DFT results

ordinary Al–O bond in the vicinity of the interface of amorphous Al₂O₃ on amorphous In₃GaZn₂O₈, 0.0 Å into the amorphous Al2O3 from interface 1, total charge 0, reaction: among the atoms of Al-O + HF, a step that breaks Zn-O, Zn-O, O-H, O-Al and Al-O and forms Ga-O, Zn-O, Zn-O, Zn-O, O-H and Al-O by r2SCAN (remark: one path at one site in one model; may include a change elsewhere in the stack; not checked against measurements) → reaction energy ΔE_r (E_FS − E_IS) -0.20 eV
defect-free Si-O bonding site near the interface of an a-SiO₂ film on a-InGaZnO₄ (model 2), 0.8 Å into the amorphous SiO2 from interface 2, total charge 0, reaction: Si-O + H2 → Si-H + H-O by HSE06 (remark: one path at one site in one model; an end point may not be fully relaxed; the path dips below its start; not checked against measurements) → reaction energy ΔE_r (E_FS − E_IS) 1.34 eV
threefold-coordinated Si with a dangling bond and three Si neighbours near the interface of SiO₂ with Si₀.₇₅Ge₀.₂₅(001) pseudomorphically strained to Si, 0.8 Å into the Si0.75Ge0.25 from interface 2, total charge -1, reaction: Si-H + H in a bond of the channel → bare Si + H2 by HISS (remark: one path at one site in one model; the bonds that change differ from those named; the reactants have a lower arrangement; the products have a lower arrangement; the same calculation in HSE06 missed its lab check) → reaction energy ΔE_r (E_FS − E_IS) 0.45 eV
Si•(O₂Si) dangling bond near the Si(001)/SiO₂ boundary in interface model 2, 0.9 Å into the amorphous SiO2 from interface 1, total charge 0, reaction: Si-H → bare Si + H in a nearby bond by RPBE (remark: one path at one site in one model; the same calculation in HSE06 missed its lab check) → reaction energy ΔE_r (E_FS − E_IS) 2.52 eV
a Si dangling bond (backed by three Si) near the interface of HfO2/SiO2 on Si(001), 0.6 Å into the Si from interface 4, the lower (001) face of Si against SiO2, total charge 0, reaction: Si-H + H2O → Si-OH + H2 by r2SCAN (remark: one path at one site in one model; an end point may not be fully relaxed; the path dips below its start; the products have a lower arrangement; not checked against measurements) → reaction energy ΔE_r (E_FS − E_IS) -0.16 eV
an O vacancy near the interface of amorphous Al2O3 on amorphous InGaZnO4, 6.4 Å into the amorphous InGaZnO4 from interface 1, total charge 0, reaction: the O vacancy + H2 → 2 H on its cations by RPBE (remark: one path at one site in one model; an end point may not be fully relaxed; the path dips below its end; not checked against measurements) → reaction energy ΔE_r (E_FS − E_IS) 0.95 eV
oxygen vacancy near the a-Al₂O₃/a-InGaZn₄O₇ interface, 5.2 Å into the amorphous Al2O3 from interface 1, total charge +1, reaction: H in the O vacancy → the vacancy + H on a nearby anion by HSE06 (remark: one path at one site in one model; the products have a lower arrangement; not checked against measurements) → reaction energy ΔE_r (E_FS − E_IS) 2.58 eV
oxygen vacancy near the a-HfO₂/a-In₂O₃ interface, 1.0 Å into the amorphous HfO2 from interface 1, total charge +2, reaction: among the atoms of H in the O vacancy + H on a nearby anion, a step that breaks In-H, Hf-H and O-H and forms In-H, Hf-H and O-H by HISS (remark: one path at one site in one model; not checked against measurements) → reaction energy ΔE_r (E_FS − E_IS) 0.00 eV
Ga DB backed by three N atoms near the interface of Si₃N₄ with the polar faces of GaN, 0.6 Å into the GaN from interface 1, the Ga face, (0001), of GaN against Si3N4, total charge 0, reaction: among the atoms of Ga-H + HF, a step that breaks Ga-H, Ga-F, Si-F and N-H and forms Ga-F and H-H by HSE06 (remark: one path at one site in one model; not checked against measurements) → reaction energy ΔE_r (E_FS − E_IS) 0.56 eV
Ge dangling bond back-bonded to two Ge and one O near the GeO₂/Ge(001) interface, 0.9 Å into the Ge from interface 1, total charge +1, reaction: Ge-H → bare Ge + H in a nearby bond by r2SCAN (remark: one path at one site in one model; a carrier stays in the bands, so the reacting atoms have another charge; not checked against measurements) → reaction energy ΔE_r (E_FS − E_IS) 1.24 eV
regular Al-O bond near the interface of Al2O3 on GaN(0001), 1.6 Å into the amorphous Al2O3 from interface 1, the Ga face, (0001), of GaN against Al2O3, total charge 0, reaction: among the atoms of Al-O + H2, a step that breaks Ga-O, O-Al and H-H and forms Ga-H and O-H by RPBE (remark: one path at one site in one model; not checked against measurements) → reaction energy ΔE_r (E_FS − E_IS) 0.58 eV
As dangling bond (backed by two Ga and one As) near the interface of Al2O3 on As-terminated GaAs(001), 1.2 Å into the GaAs from interface 1, the upper As-terminated (001) face of GaAs against Al2O3, total charge +1, reaction: As-H + H in a bond of the channel → bare As + H2 by HSE06 (remark: one path at one site in one model; the bonds that change differ from those named; an end point may not be fully relaxed; not checked against measurements) → reaction energy ΔE_r (E_FS − E_IS) 1.49 eV
N dangling bond (backed by two Si) near the interface of Si₃N₄ on the polar faces of Al₀.₂₅Ga₀.₇₅N, 5.2 Å into the amorphous Si3N4 from interface 1, the metal face, (0001), of Al0.25Ga0.75N against Si3N4, total charge +1, reaction: N-H + H on an anion → bare N + H2 by r2SCAN (remark: one path at one site in one model; the bonds that change differ from those named; not checked against measurements) → reaction energy ΔE_r (E_FS − E_IS) 3.70 eV
Si dangling bond with two Ge back bonds and one Si back bond near the interface between a HfO₂/SiO₂ stack and Si₀.₇₅Ge₀.₂₅(001) strained to the Si lattice constant, 0.6 Å into the Si0.75Ge0.25 from interface 4, the lower (001) face of Si0.75Ge0.25 against SiO2, total charge 0, reaction: Si• + H2 → Si-H + H by HISS (remark: one path at one site in one model; the released atom ends up bonded, not free; an end point may not be fully relaxed; the path dips below its end; the same calculation in HSE06 missed its lab check) → reaction energy ΔE_r (E_FS − E_IS) 0.67 eV
an As dangling bond (backed by one As, one Ga and one In) near the interface of Al2O3 on As-terminated In0.5Ga0.5As(001), 1.3 Å into the In0.5Ga0.5As from interface 1, the upper As-terminated (001) face of In0.5Ga0.5As against Al2O3, total charge 0, reaction: As-H → bare As + H in a nearby bond by r2SCAN (remark: one path at one site in one model; the bonds that change differ from those named; not checked against measurements) → reaction energy ΔE_r (E_FS − E_IS) 0.43 eV
near-interface dangling-bond defect on a C atom bonded to three Si atoms, in SiO₂ on the polar (0001)/(000-1) surfaces of 4H-SiC, 0.8 Å into the 4H-SiC from interface 2, the C face, (000-1), of 4H-SiC against SiO2, total charge 0, reaction: C• + H2 → C-H + H by RPBE (remark: one path at one site in one model; the H2 is bound to the site; the released atom ends up bonded, not free; the start is hardly a minimum; the same calculation in HSE06 missed its lab check) → reaction energy ΔE_r (E_FS − E_IS) -0.91 eV